DFT results

## bare Si(001)-(2×1) surface, biaxial strain −3.0%, reaction Pb (adatom) + Si (top layer) → Pb (top layer) + Si (adatom) (an adatom's exchange into the top layer), 2.22 nm² supercell
transition-state theory on RPBE//r2SCAN+rVV10 results
remark: not checked against measurements; a structure isn't fully relaxed
base-10 logarithm of the barrier-crossing rate constant in s⁻¹ at 400 °C: 2.7
base-10 logarithm of the barrier-crossing rate constant in s⁻¹ at 600 °C: 5.0
base-10 logarithm of the barrier-crossing rate constant in s⁻¹ at 800 °C: 6.5
base-10 logarithm of the barrier-crossing rate constant in s⁻¹ at 1000 °C: 7.5